DFT results

Formula, Case, Method, Remark, Defect level (+1/0) above EV of silicon [eV]
regular Si-Si bond with added 2 F near the interface of SiO2 on Si(001) (model 2), 1.9 Å into the Si from interface 1, HISS, one site in one model; one charge is only metastable; the defect moves or rebonds away from this site; the same calculation in HSE06 missed its lab check, -2.93